Q: What does r2SCAN meta-GGA give for F at an interstitial site in Ba2Nb5O9 (P4/mmm)?
A: The binding energy of a single interstitial F atom is 2.06 eV, the volume occupied by a single inserted F atom is 6.9 Å3 and the total magnetic moment of the cell with one extra F atom relative to the pristine cell is 0.32 μB.

Q: What does r2SCAN meta-GGA give for interstitial F in Pd2Si (P-62m)?
A: The binding energy of a single interstitial F atom is 1.35 eV, the volume occupied by a single inserted F atom is 15.2 Å3 and the total magnetic moment of the cell with one extra F atom relative to the pristine cell is 0.00 μB.

Task: estimate the r2SCAN meta-GGA result for F at an interstitial site in PbO2 (plumbic oxide) (Pnma) (remark: with one O atom pushed out of its site, with the framework broken).
Answer: binding energy of a single interstitial F atom 1.45 eV

Q: What does r2SCAN meta-GGA give for F at an interstitial site in Nb2RuB2 (P4/mnc)?
A: The binding energy of a single interstitial F atom is -0.96 eV, the volume occupied by a single inserted F atom is 8.7 Å3 and the total magnetic moment of the cell with one extra F atom relative to the pristine cell is 0.00 μB.

Q: What does r2SCAN meta-GGA give for F at an interstitial site in Fe2CoSn (F-43m) (remark: with a doubt in its output)?
A: The binding energy of a single interstitial F atom is -0.08 eV.

Q: What does r2SCAN meta-GGA give for F at an interstitial site in Zr4MoC5 (R-3m) (remark: with one C atom pushed out of its site, with the framework broken)?
A: The binding energy of a single interstitial F atom is 3.11 eV.

Q: What does r2SCAN meta-GGA give for F at an interstitial site in Y5ZrN6 (C2/m)?
A: The binding energy of a single interstitial F atom is 2.71 eV, the volume occupied by a single inserted F atom is 12.3 Å3 and the total magnetic moment of the cell with one extra F atom relative to the pristine cell is 0.00 μB.

Q: What does r2SCAN meta-GGA give for F at an interstitial site in Ca4Ni3(CN)2C (C2/m)?
A: The binding energy of a single interstitial F atom is 5.17 eV, the volume occupied by a single inserted F atom is 20.8 Å3 and the total magnetic moment of the cell with one extra F atom relative to the pristine cell is 1 μB.

Task: estimate the r2SCAN meta-GGA result for F at an interstitial site in PdGe64 (R-3m).
Answer: binding energy of a single interstitial F atom 2.01 eV, volume occupied by a single inserted F atom 10.8 Å3 and total magnetic moment of the cell with one extra F atom relative to the pristine cell 0.00 μB

Task: estimate the r2SCAN meta-GGA result for interstitial F in Ba5Ga6O14 (Cmc21).
Answer: binding energy of a single interstitial F atom 1.63 eV, volume occupied by a single inserted F atom -1.6 Å3 and total magnetic moment of the cell with one extra F atom relative to the pristine cell 1 μB

Q: What does r2SCAN meta-GGA give for F at an interstitial site in CoNiSi4 (P4/mmm) (remark: with the framework broken)?
A: The binding energy of a single interstitial F atom is -0.32 eV.

Task: estimate the r2SCAN meta-GGA result for F at an interstitial site in V3GaC2 (P6_3/mmc).
Answer: binding energy of a single interstitial F atom 1.19 eV, volume occupied by a single inserted F atom 8.4 Å3 and total magnetic moment of the cell with one extra F atom relative to the pristine cell 0.00 μB

Task: estimate the r2SCAN meta-GGA result for F at an interstitial site in Ti3Cu2 (I4/mmm).
Answer: binding energy of a single interstitial F atom 4.11 eV, volume occupied by a single inserted F atom 5.7 Å3 and total magnetic moment of the cell with one extra F atom relative to the pristine cell 0.00 μB

Task: estimate the r2SCAN meta-GGA result for F at an interstitial site in Mn5Si3-type Y5Si3.
Answer: binding energy of a single interstitial F atom 5.63 eV, volume occupied by a single inserted F atom -4.4 Å3 and total magnetic moment of the cell with one extra F atom relative to the pristine cell 0.00 μB

Q: What does r2SCAN+rVV10 give for F at an interstitial site in HgCdTe2 (R3m)?
A: The binding energy of a single interstitial F atom is 2.29 eV, the volume occupied by a single inserted F atom is -4.7 Å3 and the total magnetic moment of the cell with one extra F atom relative to the pristine cell is 0.00 μB.

Q: What does r2SCAN meta-GGA give for F at an interstitial site in L21 Ni2VGa (remark: with the framework broken)?
A: The binding energy of a single interstitial F atom is 0.39 eV.

Task: estimate the r2SCAN meta-GGA result for F at an interstitial site in L12 titanium trialuminide.
Answer: binding energy of a single interstitial F atom 1.63 eV, volume occupied by a single inserted F atom 13.5 Å3 and total magnetic moment of the cell with one extra F atom relative to the pristine cell 0.00 μB

Q: What does r2SCAN meta-GGA give for interstitial F in Ir2Ge5 (C2/c)?
A: The binding energy of a single interstitial F atom is 1.86 eV, the volume occupied by a single inserted F atom is 10.8 Å3 and the total magnetic moment of the cell with one extra F atom relative to the pristine cell is 0.00 μB.

Task: estimate the r2SCAN meta-GGA result for F at an interstitial site in Rh2WO6 (P4_2/mnm).
Answer: binding energy of a single interstitial F atom -0.80 eV, volume occupied by a single inserted F atom 0.2 Å3 and total magnetic moment of the cell with one extra F atom relative to the pristine cell 0.00 μB

Task: estimate the r2SCAN meta-GGA result for interstitial F in Sc4In2O9 (P-3c1) (remark: with the framework broken).
Answer: binding energy of a single interstitial F atom 0.07 eV

Q: What does r2SCAN meta-GGA give for F at an interstitial site in Ni5Si3 (P6_3/mcm)?
A: The binding energy of a single interstitial F atom is 1.09 eV, the volume occupied by a single inserted F atom is 10.0 Å3 and the total magnetic moment of the cell with one extra F atom relative to the pristine cell is 0.00 μB.

Task: estimate the r2SCAN meta-GGA result for F at an interstitial site in TaW7 (Im-3m).
Answer: binding energy of a single interstitial F atom -2.24 eV, volume occupied by a single inserted F atom 12.0 Å3 and total magnetic moment of the cell with one extra F atom relative to the pristine cell 0.00 μB

Q: What does r2SCAN+rVV10 give for F at an interstitial site in MgZn2Te3 (Cc) (remark: may include the filling of a band)?
A: The binding energy of a single interstitial F atom is 3.05 eV.

Q: What does r2SCAN meta-GGA give for interstitial F in Pd16B3 (C2/c)?
A: The binding energy of a single interstitial F atom is -0.15 eV, the volume occupied by a single inserted F atom is 14.7 Å3 and the total magnetic moment of the cell with one extra F atom relative to the pristine cell is 0.00 μB.